Calculations on LuScTa2O8 in P2 with vdW-DF (remark: doubtful: it includes the strain energy of another functional's geometry) yield a formation energy per atom of -3.53 eV atom⁻¹. With r2SCAN+D4+SOC, we obtain for Al5GaN5As in P1 an orientationally averaged effective hole mass (harmonic average) of 0.758 m0.